Computed values

- NiSi₂(111)/Nb₂B₃(010), lattice match 2: r2SCAN+rVV10 work of separation W_sep 4.01 J/m2, shortest interatomic distance across the interface 2.38 angstrom, contact potential difference V_CPD 0.451 eV